{"formula": "Ag₂AlBSe₄", "sg": "I4̄, tetragonal", "xc": "r2SCAN meta-GGA", "computed E_gap [eV]": 1.79}